Simulation summary

| compound | case | theory | remark | bond dissociation enthalpy at 298 K [kJ/mol] |
|---|---|---|---|---|
| the gas-phase reaction Ir(iPr-amd)(C2H4)2 → Ir(iPr-amd)(C2H4) + C2H4 | iPr-amd: N,N'-diisopropylacetamidinato | ωB97M(2)//PBE0-D3(BJ) | not checked against measurements | 213.1 |